rev-vdW-DF2 run on MoReSn2S8 (P3m1) finished: mean density of states in a window of roughly ±0.4 eV centred on E_F = 0.233 states/eV per atom